Calculated properties

2H-MoS2 (P63/mmc) with C on 2.08% of the S sites (7.7×10²⁰ cm⁻³), bulk layered crystal, periodic array of neutral dopants, at the undoped r2SCAN+rVV10 lattice, no spin-orbit coupling / TASK on r2SCAN+rVV10 geometries (remark: not checked against measurements) / energy of the conduction valley at K relative to the valley between Γ and K (undoped host) -0.071 eV / change on doping in the energy of the conduction valley at K relative to the valley between Γ and K -0.084 eV